Simulation summary

Task: estimate the LDA on r2SCAN+rVV10 geometries result for a free-standing (101) slab of polar orthorhombic (Pca21) ZrO2 with 8 cation layers (polar along c, each face carrying 2 H2O per 37 Å² cell, with 1 H⁺ fewer on the positive face and 1 more on the negative face) (remark: not checked against measurements; sensitive to the arrangement of H).
Answer: ΔE_vac (P+ surface minus P− surface) 0.91 eV